Calculations on the band of the Si-Si stretch of SiH2 bonded to two Si (mixed with the motion of the slab's own bonds; the higher in wavenumber of 2 such; one mode per cell) at the reacting site after the step SiH2(g) → SiH2* (at the two atoms of one dimer (bare Si and bare Si)) on Si(001)-2×1 surface without adsorbates (A<sub>cell</sub> = 2.4 nm²) with rev-vdW-DF2 (remark: the product may have lower forms) yield an average interatomic distance in the bonds that stretch of 2.337 Å.
Calculations on the band of the Si-O stretch of OH bonded to Si (mixed with the motion of the slab's own bonds; bend of OH bonded to Si; the higher in wavenumber of 2 such; 2 modes per cell) at the reacting site before the step O-H* + O-SiMe2(NMe2)* → (O)2SiMe2* + HNMe2 (earlier: SiMe2(NMe2)2 binds at O-H and loses NMe2 as HNMe2) on amorphous SiO<sub>2</sub> with 4.1 OH/nm² (A<sub>cell</sub> = 1.5 nm²) with PBEsol (remark: one small patch, and a learned potential made the glass) yield an average interatomic distance in the bonds that stretch of 1.606 Å.